Simulation summary

FeMn2Zn (F-43m, #216) by DFT (r2SCAN) -> magnetization M 2.51 μB/atom
LaSiZn (P-6m2, #187), +3% biaxial strain parallel to (0001), zero out-of-plane strain by DFT (PBEsol) -> calculated band gap 0.00 eV